Calculations on the etch step F2(g) → F (on the site's own Si and its neighbour Si) + F (on the site's own Si), with the surface's Si-Si (the named bond) parted (the first reaction of F2 near the Si-Si chain bond of (*Si)(*SiF)SiF2; once the site has reacted with 1 F2) on Si(110) surface with each topmost Si atom bonded to one F atom (1.25 nm² cell) with r²SCAN+rVV10 (remark: not checked against measurements) yield an E_ads of the reactant (negative if bound) of -0.17 eV and a reaction energy from separated reactants to product of -7.20 eV.
With rev-vdW-DF2, we obtain for the band of the Zn-C stretch of CH2 bonded to C and Zn (one mode per cell) at the reacting site before the step ZnEt* → Zn* + Et* (earlier: ZnEt2 dissociates at its bond to Et) on Ru(0001) (clean) (1.0 nm² cell) an average length of the stretching bonds of 1.975 Å.
Calculations on cleavage through a sheet of Mn on Ti sites in the (100) plane of TiN in Fm-3m (2.79 Mn per nm² or 1 per 4 primitive cells of the plane, neutral cell, cut between atomic planes 2.12 Å apart, with Ti and N outermost on both sides) with RPBE on rescaled r²SCAN geometries (remark: not checked against measurements) yield a change in relaxed work of separation per Mn atom (bulk-to-surface segregation energy, negative if embrittling) of -0.42 eV, a relative change in relaxed W_sep vs. the pure crystal of -8.9 % and a relaxed W_sep (total for the two surfaces) of 1.862 J m⁻².
Calculations on the aqueous cleavage of the Si-Si bond of SiH2-SiH2 in the ring SiH2(SiH2)5 (a cluster model of amorphous silicon) by F⁻ (3 further explicit waters, etchant at 1 mol/L, associative path) with ωB97M-V/SMD//B3LYP-D4 (remark: this method missed its lab check; no saddle was found, so a constrained structure stands in for it) yield a Gibbs energy change from the separated reactants to transition state 2 (Si–Si bond scission) at 25 °C of 86.4 kJ mol⁻¹ and a ΔG(TS3, Si–O formation) vs. separated reactants at 25 °C of 84.9 kJ mol⁻¹.
With HSE06 at r²SCAN's lattice, we obtain for a H–Si defect pair (H(i)–Si(Sb)) in zinc-blende GaSb (charge 0, C3v symmetry, local vibrational mode: the 3rd highest of 4, 2-fold degenerate) a harmonic wavenumber for a supercell of 64 lattice sites with single-k-point sampling of 361 cm⁻¹.
Calculations on cleavage through a sheet of interstitial Li in the (111) plane of C in Fd-3m (4.56 Li per nm² or 1 per 4 primitive cells of the plane, neutral cell, cut between atomic planes 1.54 Å apart) with DFT (r2SCAN) yield a largest magnetic moment on any atom after rigid separation by 0.45 Å of 0.32 μ_B, a largest magnetic moment on any atom after rigid separation by 0.53 Å of 0.33 μ_B, a largest magnetic moment on any atom after rigid separation by 0.65 Å of 0.33 μ_B, a largest magnetic moment on any atom after rigid separation by 0.9 Å of 0.41 μ_B, a largest magnetic moment on any atom after rigid separation by 1.4 Å of 0.48 μ_B and a largest magnetic moment on any atom after rigid separation by 2.2 Å of 0.52 μ_B.
Calculations on bond scission in Rh(CH2CHCH2)3* to give Rh(CH2CHCH2)2* and CH2CHCH2* on Rh(111) with a pre-existing NH adlayer of density 3.8 nm⁻² (1.57 nm² cell) with RPBE//rev-vdW-DF2 (remark: only an estimate, as no saddle converged; the reactant is unbound in this method, so this means little; the top lies below the separated reactants or products) yield a barrier height from the adsorbed reactant to the transition state of -0.03 eV.
With DFT (r2SCAN), we obtain for (101) cleavage of Ti2N in P42/mnm, no. 136 (anti-rutile-type structure, cut between atomic planes 1.05 Å apart, with Ti outermost on both sides) a number of broken bonds per unit area of 14.0 per nm² and a longitudinal elastic constant normal to the plane of 433 GPa.
With DD-r²SCAN, we obtain for a vacancy–Mg defect pair (VZn–MgZn) in InGaZnO4 in P2/m, no. 10 (with its cations ordered, net spin 1 μB at charge +1 and 0 μB at charge 0) (remark: one charge is never the lowest (negative U); from an extrapolated curve; such barriers missed their lab check, and real ones can be far lower) a height of the crossing point above the initial-state minimum in the configuration coordinate diagram, hole capture at q = 0 of 0.05 eV.
Calculations on Ba,Mo co-doped antipolar orthorhombic Pbca HfO2 with 3.12% Ba and 3.12% Mo on the cation sites (stress-free, one quasi-random Hf30BaMoO64 cell) with DFT (LDA) (remark: not checked against measurements) yield a minimum pseudocubic lattice parameter of 4.969 Å, an intermediate pseudocubic lattice parameter of 5.021 Å and a largest pseudocubic lattice parameter of 5.191 Å.
With r²SCAN ΔSCF on r²SCAN+rVV10 geometries, we obtain for an O atom (in C12H10Co2O6; bonded to C, and to Hf of the surface; O-C 1.25 Å, O-surface Hf 2.14 Å) of reacted dicobalt hexacarbonyl tert-butylacetylene (rearranged) on clean m-HfO2(-111) (coverage 0.76 per nm²) (remark: not checked against measurements; other products may be lower; less sure, as electrons probably drifted into a level that the hole pulls down) a core-level O 1s binding-energy shift (relative to O bonded to C in gaseous CCTBA) of -2.37 eV and a final-state (screening) part of the O 1s shift (relative to O bonded to C in gaseous CCTBA) of -1.42 eV.
Calculations on H3PO4-mediated Hf–O bond scission in the HfO2 model cluster Hf(OH)3-OHf(OH)3 in water (2 further explicit waters, etchant at 1 mol/L, a path on which the metal first binds the new group) with LC-ωPBE-D3(BJ)/SMD//B3LYP-D4 (remark: this method missed its lab check; includes the metal's uptake of water; the metal may hold too few waters; forms with a further bridge, which can be much lower, were left out) yield a relative Gibbs energy of the pre-reactive complex (25 °C, separated reactants as zero) of -81.4 kJ mol⁻¹, a ΔG_TS1 relative to the sum of the isolated reactants (Hf–O bond making, T = 25 °C) of -66.3 kJ mol⁻¹, a Gibbs free energy at 25 °C of intermediate Int1 (after the metal binds a new ligand other than water, before bond cleavage) referenced to the infinitely separated reactants of -80.7 kJ mol⁻¹, a Gibbs free energy of the second intermediate (bond intact, new non-water ligand on the metal) relative to the separated reactants at 25 °C of -130.1 kJ mol⁻¹, a ΔG‡ for H transfer via TS3 measured from the separated reactants at 25 °C of -118.5 kJ mol⁻¹ and a relative Gibbs energy of IM3 (bond unbroken, new non-aqua ligand on the metal center, separated reactants = 0, 25 °C) of -134.4 kJ mol⁻¹.
With PBEsol on HSE06 geometries, we obtain for a Zn–N defect pair (ZnAl–NO) in alpha-Al2O3 (charge +1, spin 1/2, about C1 symmetry, nucleus: Al with 5 O at 1.85 to 1.96 Å and 1 N at 1.94 Å, 1.94 Å from the atom with the most spin) (remark: this charge is never the stable one) a ²⁷Al quadrupolar coupling constant of -4.97 MHz and a net spin within the atom's Voronoi cell of 0.003 electrons.
With r²SCAN+rVV10, we obtain for pyridine adsorbed on α-quartz SiO2(10-10) with 7.6 vicinal silanols per nm² (coverage 0.76 per nm², intact) an energy cost of deforming the surface to its adsorbed geometry of 0.32 eV, an E_def(adsorbate) of 0.02 eV, a ΔE_int of the deformed adsorbate and slab of -1.17 eV and a nonlocal dispersion component of E_ads of -0.25 eV.
Calculations on an O atom (bonded to 2 In and 1 Ga at 1.85 to 2.27 Å) in amorphous indium gallium oxide with an atomic In:Ga ratio of 1:5 (defect-free, quenched sample 3) with DFT (r2SCAN) (remark: such values missed their lab check; a learned potential made the glass) yield a ¹⁷O QCC (C_Q) of 4.83 MHz and a η_Q of 0.89.
Calculations on a loss peak (mostly the Ge-H stretch of GeH bonded to three Ge) in the infrared difference spectrum (after less before, reacting groups only, field normal to the surface, 20 cm-1 line width) of the step Ge-H* + SiMe3(NMe2) → Ge-SiMe3* + HNMe2 on H-passivated Ge(111) surface with one H bonded to each top-layer Ge (1.2 nm² cell) with r²SCAN+rVV10 (remark: not checked against measurements; the product may have lower forms) yield an IR band strength lost per cell, taken as that of one line with the same peak amplitude of 130 km/mol.
With TASK, we obtain for C_Si near the 4H-SiC(11-20)/SiO2 interface (2.0 Å into the amorphous SiO2 from interface 2, at a site bonded to 1 C + 3 O) (remark: one site in one model; one charge is only metastable; includes a wider rearrangement of the stack; not converged with the cell's size; its depth differs with its charge; the same calculation in HSE06 missed its lab check) a Fermi level above the 4H-SiC VBM at which charge states 0 and -1 have equal formation energy of 3.38 eV.
Calculations on one H2 molecule on free-standing monolayer 1H-MoS2 with two neighbouring S vacancies in the upper face (dissociated and chemisorbed) with r²SCAN+rVV10 (remark: one such state, which may not be the lowest) yield a total m_spin of 2 μ_B.
With DFT (r2SCAN), we obtain for O-site C complexed with added H near the boundary between amorphous Al2O3 and the (001) face of bixbyite In2O3 (6.2 Å into the bixbyite In2O3 from interface 1) (remark: one site in one model; the passivant doesn't stay bonded at the defect; includes a wider rearrangement of the stack; an unsure charge correction; its depth differs with its charge; the same calculation in HSE06 missed its lab check) a charge-transition level (+7/+5) above the valence band edge of bixbyite In2O3 of 1.15 eV and a charge-transition level (+5/+3) above the valence band edge of bixbyite In2O3 of 1.32 eV.
With harmonic transition-state theory on r²SCAN+rVV10//rev-vdW-DF2, we obtain for the reaction IrO(Cp)* → Ir(Cp)* + O* on Ir(100) (remark: the same calculation in rev-vdW-DF2 missed its lab check on barriers; an adsorbate's ring lies on the surface, and has nearly left its metal) a log10 of the forward rate constant in s⁻¹ at 200 °C of 7.2, a log10 of the forward rate constant in s⁻¹ at 300 °C of 8.1 and a log10 of the forward rate constant in s⁻¹ at 400 °C of 8.8.
Calculations on a C atom (in C4H11NSi; bonded to 3 H and C) of reacted SiH3(NEt2) (split into C4H11NSi (on Mo) and 2 × H (on Mo)) on Mo(110) (clean surface) (coverage 0.89 per nm²) with RPBE ΔSCF on r²SCAN+rVV10 geometries (remark: not checked against measurements; other products may be lower; the hole is probably overscreened in this small cell; a charge-transfer final state, so the main line may lie higher) yield a core-level C 1s binding-energy shift (relative to C bonded to 3 H and C in gaseous SiH3(NEt2), after adding the adsorbate-free surface's work function) of -0.38 eV.
Calculations on an O atom (neighbours Ga at 1.83 Å (which has 4 O), Ga at 1.87 Å (5 O), Ga at 1.88 Å (4 O)) in amorphous gallium zinc oxide with an atomic Ga:Zn ratio of 5:1 (defect-free, quenched sample 4, 1 eV broadening, energy scale calibrated to ZnO's measured peak) with r²SCAN with a full core hole (remark: not checked against measurements; a learned potential made the glass) yield a X-ray absorption cross-section σ at O K-edge peak 1 of 2 of 1.56 Mb and a σ_peak (O K-edge, 2nd of 2 peaks) of 0.89 Mb.
As measured, ZnSe (F-43m) has a defect level above the valence band of 105 meV (for As, acceptor, Se site, approximate) and a defect level above the valence band of 0.7 eV (for As, acceptor, on Se site). With hybrid DFT (HSE06), we obtain for an As atom occupying a Se lattice site (AsSe) in cubic ZnSe (net spin 1 μB at charge 0 and 0 μB at charge -1) a (0/-) CTL above the VBM of 0.57 eV and a (0/-) CTL below the CBM of 1.85 eV.
With hybrid DFT (HSE06), we obtain for a Bi atom occupying a Sn lattice site (BiSn) in tetragonal rutile SnO2 (net spin 1 μB at charge 0 and 0 μB at charge -1) (remark: such values missed their lab check) a relaxation energy in charge state 0, from the equilibrium geometry of charge state -1 of 0.78 eV, a Huang-Rhys parameter for charge state 0, from the relaxed geometry of charge state -1 of 14, an effective harmonic phonon energy of the q = 0 potential energy curve in the 0/-1 configuration coordinate diagram of 50 meV, a relaxation energy in charge state -1, from the equilibrium geometry of charge state 0 of 0.72 eV, a Huang-Rhys parameter for charge state -1, from the relaxed geometry of charge state 0 of 12 and an effective harmonic phonon energy of the q = -1 potential energy curve in the 0/-1 configuration coordinate diagram of 50 meV.